Calculated properties

| formula | space group | functional | result |
|---|---|---|---|
| Fe1 Ga1 Ni1 Ti1 | F-43m | r2SCAN meta-GGA | highest spin moment in any atom-centred sphere 1.75 μB |
| MgNbFeIr | F-43m | r2SCAN meta-GGA | highest spin moment in any atom-centred sphere 2.53 μB |
| Cr1 Ni1 Si1 | Pnma | r2SCAN meta-GGA | highest spin moment in any atom-centred sphere 2.96 μB; stabilization energy of the best altermagnetic state over the best competing magnetic state -61 meV per magnetic atom |
| Ba2 La1 Mo1 O6 | C2/m | r²SCAN+U | highest spin moment in any atom-centred sphere 0.52 μB |
| Cr1 Ru1 Zn1 | I4mm | r2SCAN meta-GGA | highest spin moment in any atom-centred sphere 2.61 μB |
| Cu1 Y5 | C2/m | r2SCAN meta-GGA | highest spin moment in any atom-centred sphere 0.15 μB |
| FeCu8 | I4/mmm | r2SCAN meta-GGA | highest spin moment in any atom-centred sphere 3.05 μB |
| Mn1 Nb1 O6 Ra2 | I4/mmm | r²SCAN+U | highest spin moment in any atom-centred sphere 3.35 μB |
| Li3 Pb2 S6 U1 | C2/m | r2SCAN meta-GGA | highest spin moment in any atom-centred sphere 1.21 μB |
| Br12 In4 Ti3 | Cm | r²SCAN+U+rVV10 | highest spin moment in any atom-centred sphere 1.36 μB |
| Fe6 Ge3 Y2 | P-62m | r2SCAN meta-GGA | highest spin moment in any atom-centred sphere 2.84 μB |
| Fe1 Mg14 Ni1 O16 | Pmmm | r²SCAN+U | highest spin moment in any atom-centred sphere 3.41 μB |
| Ag2 F9 K3 Zn1 | C2/m | r2SCAN meta-GGA | highest spin moment in any atom-centred sphere 0.41 μB |
| C3 Si3 Ta4 V2 | C2/c | r2SCAN meta-GGA | highest spin moment in any atom-centred sphere 0.30 μB |
| Br8 Na3 Pu1 Tl3 | R-3m | r²SCAN+U | highest spin moment in any atom-centred sphere 5.53 μB |
| Li1 Pa1 S4 U2 | P2/m | r2SCAN meta-GGA | highest spin moment in any atom-centred sphere 2.40 μB |